MnNiAl [I4mm] / r2SCAN / bulk modulus 122 GPa
PdTi2Hf2 [#139], no spin / r2SCAN / bulk modulus 132 GPa
CrBiO3 [#161] / r2SCAN+rVV10 / bulk modulus 148 GPa
Mo12Fe12C5 [F-43m] / PBEsol / bulk modulus 313 GPa
Ga8Co3Mn [#123] / r2SCAN / bulk modulus 107 GPa
Ag2GaAlTe4 [I-4] / r2SCAN / bulk modulus 47 GPa
ThSiO4 [I41/amd] / r2SCAN / bulk modulus 177 GPa
Nb2Te3 [#12] / r2SCAN+rVV10 / bulk modulus 55 GPa
WInN3 [#166] / r2SCAN / bulk modulus 93 GPa
HgSc5Cr5F30 [P1] / r2SCAN+U / bulk modulus 25 GPa
Ti2Fe2O7 [#12] / r2SCAN+U / bulk modulus 208 GPa
MoTi3 [#71] / PBEsol / bulk modulus 138 GPa
TiK2F6 [#164] / r2SCAN+U / bulk modulus 34 GPa
Nb12O29 [C2/m] / r2SCAN / bulk modulus 169 GPa
Mg4Ni2TcO8 [Pmmn] / r2SCAN+U / bulk modulus 153 GPa
VP2O7 [#4] / r2SCAN+U / bulk modulus 71 GPa
PtMn2 [#71] / r2SCAN / bulk modulus 138 GPa
tau-boride Al3Co20B6 / r2SCAN / bulk modulus 223 GPa
Sr2SnI3 [P-3m1] / r2SCAN+rVV10 / bulk modulus 16 GPa
Ni2Fe [#71] / r2SCAN / bulk modulus 203 GPa
FeMn2GeO6 [#33] / r2SCAN+U / bulk modulus 149 GPa
MoTcP2 [P-6m2] / r2SCAN / bulk modulus 235 GPa
Mn2Sc3Si3 [#63] / r2SCAN / bulk modulus 99 GPa
Zn3V3C [#227] / PBEsol / bulk modulus 179 GPa
C3S2 [#64] / r2SCAN+rVV10 / bulk modulus 8 GPa
ZnTe [#129] / r2SCAN+rVV10 / bulk modulus 22 GPa; vs measured: ZnTe (cubic ZnS type, F-43m): bulk modulus 51 GPa (mean cation polyhedral modulus, equals crystal's by symmetry)
Sr2Bi2O7 [Imma] / r2SCAN+rVV10 / bulk modulus 121 GPa
Sn12Rh4TiCa3 [#132] / r2SCAN / bulk modulus 78 GPa
Cr2Mg2NaF14 [#12] / r2SCAN+U / bulk modulus 36 GPa
Zr3N2 [#167] / r2SCAN / bulk modulus 206 GPa
B6O [R-3m] / PBEsol / bulk modulus 233 GPa; vs measured: bulk modulus 221 GPa (ceramic, 298 K, with <1% B2O3, extrapolated to zero porosity)
Ni5Cu2O8 [#128] / r2SCAN+U / bulk modulus 177 GPa